DFT results

We ran r2SCAN molecular dynamics on a recoiling Hf atom in HfO2 (monoclinic baddeleyite structure, axes a < b < c, β = 99°, bonded to 7 O, 192-atom cell at 0 K, kicked along [-0.6 -0.44 1], 25° from pointing at a bonded neighbour, on a line that passes 0.9 Å from the O atom 2.0 Å ahead) (remark: this method missed its lab check in oxides; may be off, as a trajectory didn't conserve energy well; the damage lies in a narrow window, as a stronger kick left none; from the kinematics of one head-on collision with a free atom) and found that its kinematic threshold energy Eth of incident H ions for any lasting lattice damage is 734 eV, its kinematic threshold energy Eth of incident He ions for any lasting lattice damage is 191 eV, its kinematic threshold energy Eth of incident B ions for any lasting lattice damage is 76.1 eV, its kinematic threshold energy Eth of incident F ions for any lasting lattice damage is 47.2 eV, its kinematic threshold energy Eth of incident Ar ions for any lasting lattice damage is 27.4 eV and its kinematic threshold energy Eth of incident As ions for any lasting lattice damage is 19.7 eV.
We ran DFT-r2SCAN on an O atom (bonded to 2 Ga and 2 Zn; to 1 Ga and 2 Zn without the defect; 2.39 Å from the defect) at an O vacancy holding two H (charge 0; as two H on metals; the missing O was bonded to 1 Ga and 3 Zn; nearest metals Zn at 1.7 Å, Zn at 2.0 Å, Ga at 2.3 Å, Zn at 2.9 Å and Ga at 3.2 Å) in amorphous In-Ga-Zn oxide (In:Ga:Zn = 1:3:2) (remark: not checked against measurements; a learned potential made the glass; with the core hole its sign may differ) and found that its initial-state contribution to the O 1s binding energy shift from the average over O atoms in the defect-free film is 0.22 eV and its initial-state O 1s core-level shift (CLS) from the same atom's binding energy in the pristine structure is 0.41 eV.
When gaseous Mo(CO)5(PMe3) (name: pentacarbonyl(trimethylphosphine)molybdenum) is calculated with ωB97M-V//ωB97X-D3(BJ), the C 2p contribution to the orbital occupied by the extra electron in the fragmented anion is 45 %, the Mo 4d contribution to the orbital occupied by the extra electron in the fragmented anion is 20 %, the O 2p contribution to the orbital occupied by the extra electron in the fragmented anion is 18 %, the excess-electron MO character beyond the occupied free-atom AO shells in the dissociated anion is 8 % and the root-mean-square (RMS) radius of the attached electron's orbital in the fragmented anion is 2.3 Å.
We ran r2SCAN on HSE06 geometries on La on Zr's site next to Nb on Zr's site in monoclinic ZrO2 (space group P21/c) (charge +1, spin 1/2, about C1 symmetry, nucleus: Zr with 7 O at 2.03 to 2.51 Å, 2.51 Å from the atom with the most spin) (remark: a lower, rearranged state exists; the isotropic part is numerically unsure by about 3 MHz; the isotropic part lacks core polarization; in a test radical the isotropic part was over 25% off the all-electron value) and found that its ⁹¹Zr isotropic hyperfine coupling constant is 11.1 MHz.